Calculated properties

r2SCAN+D3(BJ)-ATM gives the point defect Mgᵢ[0] in Ca₅Mg [P6̄2m] (36-atom cell) a density of states within about 0.4 eV of the Fermi level of 1.032 states/eV per atom.
rVV10 predicts that U₂ReAl₃ [P6₃/mmc] has a density of states within about 0.4 eV of the Fermi level of 1.547 states/eV per atom, a spin polarisation near the Fermi level of 54.11 % and a largest spin moment on one atom of 1.968 μB.
r2SCAN+SOC gives Hf₂Ge [I4/mcm] a density of states within about 0.4 eV of the Fermi level of 0.377 states/eV per atom.
r2SCAN meta-GGA gives the point defect Fe_Ni in PtNiCu₃ [C2] (1 in 7) a density of states within about 0.4 eV of the Fermi level of 0.704 states/eV per atom, a spin polarisation near the Fermi level of -30.04 %, a net spin moment of the cell of 5.636 μB and a largest spin moment on one atom of 3.347 μB.
DFT (PBEsol) predicts that TiTaAl₄ [Cmcm] has a density of states within about 0.4 eV of the Fermi level of 0.441 states/eV per atom.
DFT (PBEsol) gives Ba₄Nb₃O₁₀ [I4/mmm] a density of states within about 0.4 eV of the Fermi level of 0.262 states/eV per atom.
DFT (PBEsol) gives Nb₂WB₆ [R3̄m] a density of states within about 0.4 eV of the Fermi level of 0.385 states/eV per atom and an energy of mixing from NbB2 and WB2 in the P6/mmm structure of -6.358 meV/atom.
DFT (PBEsol) gives the point defect Zn_Pd in PdNi₂Sn [P4/mmm] (1 in 8) (remark: doubtful: the average over energy may be far from the value at the Fermi level itself, and can even change the other way) a density of states within about 0.4 eV of the Fermi level of 0.480 states/eV per atom.